Computed values

| Formula | Space group | Case | Theory | Remark | Result |
|---|---|---|---|---|---|
| orthorhombic BaSeBr | Immm | -1.5% uniaxial strain along [010] | SevenNet-0 (machine-learned potential) | - | total energy per atom referenced to zero strain 0.495 meV/atom; uniaxial normal stress (compression negative) -0.284 GPa |
| trigonal LiLaS2 | P-3m1 | - | DFT-PBEsol | - | softest optical mode frequency at q = 0 (negative if unstable) -89.40 cm⁻¹; average high-frequency dielectric constant 6.011; polarization-averaged long-wavelength refractive index 2.452; n_e − n_o -0.276 |
| hexagonal ZnMoN2 | P6_3/mmc | - | PET-MAD-S 1.6 (machine-learned potential) | - | elastic constant C44 73.12 GPa; ν_VRH 0.299; polycrystalline longitudinal sound velocity 7.479 km/s; polycrystalline transverse sound velocity 4.004 km/s; Debye temperature (elastic) 623.8 K |
| monoclinic LiHBrI | Pm | - | DD-RSH-CAM | - | calculated min. direct gap 6.257 eV |
| tetragonal InAl4P5 | I-4 | - | SCAN+rVV10 | doubtful: it includes the strain energy of another functional's geometry | formation energy -0.7 eV atom⁻¹ |
| monoclinic Cs2RbNbSe3Te | Cm | - | DFT-PBEsol | - | polycrystalline longitudinal sound velocity 2.100 km/s; polycrystalline transverse sound velocity 1.026 km/s; Debye temperature (elastic) 101.3 K |
| orthorhombic Nb5Cr | Cmmm | -3.6% biaxial strain in the (010) plane, other dimensions held | DFT-PBEsol | - | softest optical mode frequency at q = 0 (negative if unstable) 130.3 cm⁻¹ |
| trigonal Zn4SSe3 | P3m1 | -1% biaxial strain in the (0001) plane | DFT-r2SCAN | - | softest optical mode frequency at q = 0 (negative if unstable) 44.47 cm⁻¹; average high-frequency dielectric constant 6.070; polarization-averaged long-wavelength refractive index 2.464 |
| tetragonal MgZr2Rh3 | P4/mmm | on the lattice of MgTi2Rh3 | DFT-r2SCAN | - | ρ_ab (phonon-limited, 300 K) 37.95 μΩ cm; c-axis resistivity due to electron-phonon scattering at 300 K 32.73 μΩ cm; λ 0.679; electronic MFP λ_e (T = 300 K) 4.702 nm |
| rhombohedral In5B2AsSb6 | R3m | - | PET-OMat-S (machine-learned potential) | - | average volume per atom 30 A^3/atom |
| orthorhombic Hg4S3Se | Pmn2_1 | - | DFT-PBEsol | - | shear modulus (VRH average) 15.04 GPa; modulus of elasticity (Hill average) 41.50 GPa; ν_VRH 0.380; polycrystalline longitudinal sound velocity 3.163 km/s; polycrystalline transverse sound velocity 1.394 km/s; Debye temperature (elastic) 157.7 K |
| cubic ZnCd2 | Fm-3m | - | PET-OMat-S (machine-learned potential) | - | average volume per atom 23 A^3/atom |